Computed values

* orthorhombic Ti4Co3Cu in Pmmm, sheared by +4.5% between the [100] and [010] axes: EAM (force field) (remark: without LO-TO splitting) highest zone-center phonon 314 cm⁻¹